Simulation summary

Task: estimate the rev-vdW-DF2 result for the band of the O-H stretch of OH bonded to Hf and Si (one mode per cell) at the reacting site after the step Hf-O-H* + Ti(OMe)4 → Hf-O-Ti(OMe)3* + MeOH (earlier: HfCl4 binds at O-H and loses Cl as HCl, then H2O replaces the grafted group's Cl with OH, releasing HCl (three times)) on α-cristobalite SiO2(101) with 4.9 single silanols per nm² (1.6 nm² cell) (remark: the product may have lower forms).
Answer: bond length averaged over the stretching bonds 0.979 Å

Task: estimate the rev-vdW-DF2 result for the band of the symmetric Ru-Al stretch of Al bonded to three Ru (one mode per cell) at the reacting site after the step AlMe2* → AlMe* + Me* (earlier: AlMe3 monomer dissociates at its bond to Me) on Ru(0001) (clean) (supercell cross-section 1.0 nm²) (remark: one Me had left the Al atom beforehand, which the equation doesn't show; the product may have lower forms).
Answer: bond length averaged over the stretching bonds 2.491 Å

Task: estimate the rev-vdW-DF2 result for the band of the antisymmetric Si-O stretch of O bonded to C and Si (mixed with the O-C stretch of CH3 bonded to O; one mode per cell) at the reacting site after the step Si-H* + Si(nPr)(OMe)3 → Si-Si(nPr)(OMe)2* + MeOH on Si(100)-(2×1), with one H on each dimer atom (1.2 nm² cell) (remark: the product may have lower forms).
Answer: bond length averaged over the stretching bonds 1.663 Å

Q: What does rev-vdW-DF2 give for the band of the symmetric N-H stretch of weakly hydrogen-bonded NH2 bonded to Hf and Si (one mode per cell) at the reacting site before the step N-HfCl3* + N2H4 → N-HfCl2(NHNH2)* + HCl (earlier: HfCl4 binds at N-H and loses Cl as HCl) on β-Si3N4(0001) with 6.0 NH2 and 6.0 NH per nm² (1.5 nm² cell)?
A: The bond length averaged over the stretching bonds is 1.024 Å.

Q: What does r2SCAN+rVV10 give for the band of the antisymmetric Si-O stretch of O bonded to Ga and Si (mixed with the Ga-O stretch of O bonded to Ga and Si; one mode per cell) at the reacting site after the step O-H* + O-SiH2(NEt2)* → (O)2SiH2* + HNEt2 (earlier: SiH2(NEt2)2 binds at O-H and loses NEt2 as HNEt2) on a-InGaZnO$_{4}$ surface at a coverage of 6.9 OH/nm² (supercell cross-section 1.2 nm²) (remark: one small patch, and a learned potential made the glass; the product may have lower forms)?
A: The bond length averaged over the stretching bonds is 1.630 Å, the axial component of the bond's Cartesian interatomic force constant is 26.1 eV/Å² and the share of the assigned vibration in the band is 56 %.

Task: estimate the rev-vdW-DF2 result for the band of the N-C stretch of CH3 bonded to N (one mode per cell) at the reacting site after the step NMe2* → NMe* + CH3* (earlier: NMe2 is adsorbed alone) on Mo(110) (clean) (supercell cross-section 1.1 nm²) (remark: the product may have lower forms).
Answer: bond length averaged over the stretching bonds 1.467 Å